DFT results

amorphous InGaZnO4, O atom (bonded to 3 In and 1 Ga at 2.07 to 2.27 Å), defect-free, quenched sample 8 by r²SCAN (remark: such values missed their lab check; a learned potential made the glass) => ¹⁷O quadrupole coupling constant (C_Q) -2.29 MHz, asymmetry η_Q of the quadrupole coupling tensor 0.41
free pair of neutral germanium and osmium atoms, head-on approach along the lowest potential curve found, at the stated c.m. energy by scalar-relativistic r2SCAN (remark: not checked against measurements; lacks spin-orbit coupling, which matters here) => minimum internuclear distance at a collision energy of 1 eV 1.746 Å, minimum internuclear distance at a collision energy of 3 eV 1.690 Å, minimum internuclear distance at a collision energy of 10 eV 1.563 Å, minimum internuclear distance at a collision energy of 30 eV 1.378 Å, minimum internuclear distance at a collision energy of 100 eV 1.126 Å
clean Si(001)-2×1 with its top two layers of Ge, reaction BH3(g) → BH2* + H* (dissociative adsorption) at the two atoms of one dimer (bare Ge and bare Ge), slab model with a 2.36 nm² lateral cell by r2SCAN+rVV10 (remark: this method missed its lab check on barriers) => energy barrier measured from the adsorbed state 0.13 eV, ΔE‡ measured from the infinitely separated reactants -1.31 eV, reverse barrier 0.16 eV
wet-etch step in which aqueous HF2⁻ and NH4⁺ together break the Si-O bond of the SiO2 model SiF3-OSiH3, 3 extra explicit H2O, [preassociated etchant] = 1 M, associative mechanism by r2SCAN-D4/SMD//B3LYP-D4 (remark: this method missed its lab check) => G_rel of the product complex (25 °C, reference: infinitely separated reactants) -40.9 kJ mol⁻¹
Ge-centred dangling bond with Si₂Ge back-bonds near the SiO2/Si0.25Ge0.75(001) interface with Si0.25Ge0.75 at its own relaxed lattice constant, 0.9 Å into the Si0.25Ge0.75 from interface 1, total charge 0, reaction: Ge• + H2 → Ge-H + H by r2SCAN + transition-state theory with a kT/h prefactor (remark: one path at one site in one model; the released atom ends up bonded, not free; the same calculation in HSE06 missed its lab check) => base-10 logarithm of the zero-point-corrected forward rate in s⁻¹ at 125 °C 5.8, base-10 logarithm of the zero-point-corrected forward rate in s⁻¹ at 400 °C 9.0
a 3-atom Ir cluster on Al(111), lowest form found, including any reaction with the surface by r2SCAN+rVV10 (remark: this method missed its lab check; may include a change of the surface itself; it reacts with the surface, and a lower structure may well be missing) => per-atom dissociation energy of the supported cluster into isolated adatoms 1.91 eV, formation energy per atom with respect to bulk metal -1.05 eV, binding energy per atom relative to free atoms (positive = bound) 8.62 eV
bare TiN(100), reaction Zr(NMe2)4 → C8H23N4Zr* + H* (by C-H scission, on the surface's metal atoms; Zr(NMe2)4 = tetrakis(dimethylamido)zirconium), 1.16 nm² cell by optB88-vdW//r2SCAN+rVV10 (remark: r2SCAN+rVV10 missed its lab check on barriers; crowded by its periodic images) => reaction barrier from the adsorbed state 0.97 eV, transition-state level, with the zero of energy at the separated reactants -1.99 eV
reaction CH2C(C)CH* → CH2CC* + CH* on Al-terminated RuAl(100) precovered with 1.9 tmm per nm², 1.07 nm² cell, tmm: trimethylenemethane by optB88-vdW//rev-vdW-DF2 (remark: the same calculation in rev-vdW-DF2 missed its lab check on clean surfaces' barriers; the barrier may be far too high, as the path may not begin at the reactant's lowest pose) => transition-state energy relative to the adsorbed reactant 1.46 eV, reverse E_a relative to isolated adsorbed products 1.28 eV, transition-state energy relative to that on the clean surface, both referenced to the gas phase 0.09 eV
gallium(III) arsenide (GaAs), W_Ga center, RTA at 300 K, q = +1, S = 2/2, n_def = 1×10²⁰ cm⁻³, without phonon–carrier scattering by HSE06 (partly with r2SCAN force constants) + T-matrix and Boltzmann transport (remark: the same calculation in r2SCAN missed its lab check on dopants that give free carriers; the defect's scattering is probably a little low; leaves out scattering by the defect's spin or reorientation) => frequency below which phonons carry 50% of the heat 1.5 THz, phonon mean free path ℓ at which the normalised accumulated κ is 50% 180 nm
SiCl2_ads on iridium (111) by rev-vdW-DF2 (remark: this method missed its lab check on binding energies) => G_ads (harmonic), 10 Pa, 200 °C -2.19 eV, G_ads (harmonic), 10 Pa, 300 °C -1.93 eV, G_ads (harmonic), 10 Pa, 400 °C -1.67 eV
oxygen vacancy in amorphous In–Ga–Zn–O (In:Ga:Zn = 1:1:4), averaged over sites by HISS (remark: a learned potential made the glass; not checked against measurements; some of its traps are shallow in r2SCAN, and may ionise in a larger cell) => (0/2+) level's depth below the conduction band minimum 0.27 eV, +2/0 defect level depth below the conduction band edge (positive = below E_C), after any hop to a lower-energy site in each charge state 0.14 eV, thermodynamic +2/0 transition level measured down from the CBM, both charges on a single site 0.48 eV
titanium-doped ZrO2 in the polar Pca2_1 phase, Ti on 6.25% of cation sites, (001)-oriented film at +2% epitaxial strain, biaxial, one Zr30Ti2O64 special quasirandom structure, uniform switching in which polar layers become spacers and vice versa by r²SCAN (remark: not checked against measurements) => ΔE between final and initial polarization states, E_final − E_initial, with dopants kept on their original sites 0.0 meV per formula unit, spontaneous polarisation along c, taken as half the switched charge 37.3 μC/cm2
TaF4 adsorbed on Si-terminated TaSi2(10-12) by rev-vdW-DF2 => ΔZPE of adsorption 0.03 eV, net Bader charge of the adsorbate -0.60 e, adsorption-induced work function change at a coverage of one adsorbate per 1.53 nm² 0.17 eV, ω_max of the adsorbate (harmonic) 659 cm⁻¹
gas-phase reaction Al(hfac)3 + H2O → Al(OH)(hfac)2 + Hhfac, hfac: hexafluoroacetylacetonato by transition-state theory on ωB97M-V//PBE0-D3(BJ) (remark: not checked against measurements; the saddle lies below the separated products; the barrier from the reactants' complex may be much higher) => lg(k′/s⁻¹) at 200 °C and 100 Pa coreactant partial pressure, pseudo-first-order -6.9, lg(k′/s⁻¹) at 300 °C and 100 Pa coreactant partial pressure, pseudo-first-order -5.2, lg(k′/s⁻¹) at 400 °C and 100 Pa coreactant partial pressure, pseudo-first-order -4.0
bare buckled-dimer Si(100)-p(2×2) surface, gain peak (mostly the symmetric C-H stretch of CH3 bonded to Si) in the infrared difference spectrum (after less before, reacting groups only, field normal to the surface, 20 cm-1 line width) of the step SiMe3Cl → SiMe3* + Cl*, computational cell 1.2 nm² in area by r2SCAN+rVV10 (remark: the product may have lower forms) => harmonic vibrational frequency 3007 cm⁻¹
H interstitial in an electrode/dielectric/electrode stack of amorphous HfO2 between TiN(001), distance 8.6 Å to the electrode's outermost atomic plane, interface 1, in the a-HfO2 layer, 8.6×10¹³ cm⁻² by r²SCAN (remark: one site in one model; only one void was searched; not checked against measurements) => defect formation energy, E_F set by the metal electrode, μ from the total energy of the H2 molecule 0.54 eV
dissociation of Ta(NH2)F5* into Ta(NH)F5* and H* on N-terminated ε-TaN(10-11) by harmonic transition-state theory on rev-vdW-DF2 (remark: this method missed its lab check on barriers; a bond is so stretched that an adsorbate may be little more than its pieces; the barrier may be far too high, as the path may not begin at the reactant's lowest pose; further bonds break past the saddle) => log10 of the forward rate constant in s⁻¹ at 200 °C -2.5, log10 of the forward rate constant in s⁻¹ at 300 °C 0.4, log10 of the forward rate constant in s⁻¹ at 400 °C 2.5
a Si dangling bond (backed by two N and one O) near the interface of Si4O5N2 on Si(001), 1.9 Å into the amorphous Si4O5N2 from interface 1, total charge 0, reaction: Si• + HF → Si-F + H by HSE06 (remark: one path at one site in one model; the bonds that change differ from those named; the released atom ends up bonded, not free; may include a change elsewhere in the stack; not checked against measurements) => formation energy of the initial state from the neutral dangling bond and gas-phase HF -0.26 eV, apparent activation energy relative to the separated neutral dangling bond and gas-phase HF 0.83 eV, reaction energy at infinite separation of reactants and products -0.73 eV
free pair of neutral boron and gallium atoms, vs. E_cm, classical scattering on the repulsive part of V(r), lowest state found by scalar-relativistic LDA (remark: not checked against measurements) => MTCS at 100 eV 1.99 Å², MTCS at 300 eV 1.07 Å², MTCS at 1000 eV 0.484 Å², MTCS at 3000 eV 0.193 Å²
the gas-phase dissociative electron attachment e⁻ + PO2Cl → PO2 + Cl⁻ by PBE0-D3(BJ)//ωB97X-D3(BJ) (remark: not checked against measurements) => E_th (thermochemical, 0 K) -0.04 eV
bare Ru(0001), ordered monolayer of the thiol C7H8S (R-SH → RS* + ½ H2, R = benzyl), 3.97 molecules per nm², 2 per cell by optB88-vdW on rev-vdW-DF2 geometries (remark: this kind of calculation missed its lab check; such changes were mostly too negative; noisy by about 0.05 eV) => work function shift relative to the uncoated surface -1.89 eV
an isolated pair of neutral Ne and Ir atoms, lowest electronic state found, head-on collision, by centre-of-mass energy by scalar-relativistic LDA (remark: not checked against measurements) => minimum internuclear distance at a collision energy of 300 eV 0.730 Å, minimum internuclear distance at a collision energy of 1000 eV 0.520 Å, minimum internuclear distance at a collision energy of 3000 eV 0.356 Å
clean InP(110) surface after uptake of 8.2 H atoms/nm², reaction 1/2 H2(g) → H(surface), periodic surface cell, 1.47 nm² in area by rev-vdW-DF2//r2SCAN+rVV10 (remark: r2SCAN+rVV10 missed its lab check on metals) => coverage-averaged reaction energy, 0 → this coverage -0.17 eV, mean reaction energy between 5.4 nm⁻² and this coverage -0.15 eV
amorphous indium gallium zinc oxide with an atomic ratio of In:Ga:Zn = 1:1:2, Ga atom (neighbours O at 1.84, 1.87 and 1.88 Å; H at 1.56 Å; nearest metal Zn at 2.94 Å; 1.56 Å from the defect) at interstitial H (charge -1; as H on metal; nearest metals Ga at 1.6 Å, Ga at 2.4 Å, In at 2.4 Å, Zn at 2.5 Å and Zn at 3.2 Å) by LAK on r2SCAN geometries (remark: such values missed their lab check; a learned potential made the glass; usually not the lowest form at this charge) => C_Q (e²qQ/h) of ⁷¹Ga -19.6 MHz, asymmetry η_Q of the quadrupole coupling tensor 0.53
free pair of neutral cobalt and krypton atoms, head-on approach along the lowest potential curve found, at the stated c.m. energy by scalar-relativistic ωB97M-V (remark: not checked against measurements) => minimum internuclear distance at a collision energy of 1 eV 2.234 Å, minimum internuclear distance at a collision energy of 3 eV 1.861 Å, minimum internuclear distance at a collision energy of 10 eV 1.550 Å, minimum internuclear distance at a collision energy of 30 eV 1.293 Å, minimum internuclear distance at a collision energy of 100 eV 1.019 Å, minimum internuclear distance at a collision energy of 300 eV 0.801 Å
Al vacancy on Al/Lu-terminated C15 Al2Lu(110), without reconstruction, thermodynamically most stable termination by PBEsol + transition-state theory with r2SCAN vibrations (remark: the same calculation in r2SCAN missed its lab check on pure metals' adatoms; its lowest form is Al vacancy plus Al on Lu's site plus Lu on Al's site; a lower path may exist; this ideal face wouldn't be stable in equilibrium) => lg D_defect (D in cm²/s, 300 °C, ⊥ [-110]) -20.0, common logarithm of the surface mass-transport product δD (cm³/s) across [-110] in stoichiometric material at 100 °C -47.9, common logarithm of the surface mass-transport product δD (cm³/s) across [-110] in stoichiometric material at 300 °C -33.8, common logarithm of the surface mass-transport product δD (cm³/s) across [-110] in stoichiometric material at 400 °C -30.0
gaseous RhCp⁺, doublet, cation of: (cyclopentadienyl)rhodium by ωB97X-D3(BJ) => zero-point energy 2.269 eV
rhombohedral (R3m) InGaZnO4 in which 6.25% of the In is replaced by Hf ([Hf] = 7.7×10²⁰ cm⁻³), crystal with Ga and Zn in separate layers, periodic array of neutral dopants, at the undoped r2SCAN lattice, site symmetry 3m, no spin-orbit coupling by r²SCAN (remark: not checked against measurements; another form is close in energy, and other methods may prefer it) => Fermi energy measured from the bottom of the conduction band for rigid filling of the undoped host bands with as many electrons 1.000 eV, rigid-band density of states at the Fermi level of the undoped host at the same electron concentration 1.5e+21 per eV per cm³
polar Pca2₁ phase of HfO2 with 12.5 cat.% Sc and compensating vacancies on 3.12% of O sites, ε_biax = +2%, (111) film, one Hf28Sc4O62 SQS, monodomain, axes: 1 long, 3 along P (P = 0 in fluorite) by r²SCAN (remark: not checked against measurements) => stiffness coefficient C11 300 GPa, stiffness coefficient C22 366 GPa, stiffness coefficient C33 364 GPa, stiffness coefficient C23 106 GPa, stiffness coefficient C13 70 GPa, stiffness coefficient C12 107 GPa
H2Se adsorbate on a clean NiAl(110) substrate, undissociated, 1.08 molecules/nm² by rev-vdW-DF2 (remark: at best metastable, as a reacted form is lower in r2SCAN+rVV10) => shortest bond from adsorbate Se to surface Ni 2.44 Å
the gas-phase reaction InBr3(PMe3) → InBr3 + PMe3 by a collision-limit estimate on CCSD(T)//PBE0-D3(BJ) (remark: not checked against measurements) => upper limit of log10 k∞ (k∞ in s⁻¹) at 200 °C 3.1, upper limit of log10 k∞ (k∞ in s⁻¹) at 300 °C 5.7, upper limit of log10 k∞ (k∞ in s⁻¹) at 400 °C 7.6
gas-phase negative ion formation via e⁻ + InHF2 → InHF + F⁻ by CCSD(T)//ωB97X-D3(BJ) (remark: not checked against measurements) => E_th (thermochemical, 0 K) 1.47 eV